DFT results

InGa4AlN6 (No. 25), carriers: holes | full matrix elements in PBEsol, on HSE06's bands | hole mobility from full matrix elements: 83 cm²/(V s)
MnCrVO6 (No. 4) | r2SCAN+U | bulk modulus: 190 GPa
In4Bi3 (P21/m), (10-3) surface | r2SCAN+rVV10 | work function: 4.22 eV
Sr2La2Ge2O9 (No. 14) | r²SCAN | formation energy: -2.95 eV/atom
dolomite-type MgSn(BO3)2 | HSE06 | computed least direct gap: 6.00 eV | density: 4.51 g/cm³ | energy above competing phases: -6 meV/atom
Lu5YN4 (No. 166) | PBEsol | density: 10.42 g/cm³ | energy above competing phases: 35 meV/atom | states at Fermi level: 0.43 per eV per atom
Be5PtTe6 (No. 115), temperature: 300 | r²SCAN | lattice thermal conductivity in its best direction at 300 K by the Boltzmann equation in r2SCAN: 31.54 W/(m K) | mean lattice thermal conductivity with one isotope of each element at 300 K by the Boltzmann equation in r2SCAN: 31.54 W/(m K) | share of the heat-carrying phonons' scattering that is by four-phonon collisions at 300 K by the Boltzmann equation in r2SCAN: 8.6 % | free path beyond which half of the heat is carried at 300 K by the Boltzmann equation in r2SCAN: 92.0 nm | lattice thermal conductivity along a at 300 K by the Boltzmann equation in r2SCAN: 31.54 W/(m K) | lattice thermal conductivity along b at 300 K by the Boltzmann equation in r2SCAN: 31.54 W/(m K)
Al2Ti5Si2N10 (P-3m1) | r²SCAN | net magnetic moment: 0.00 μB/atom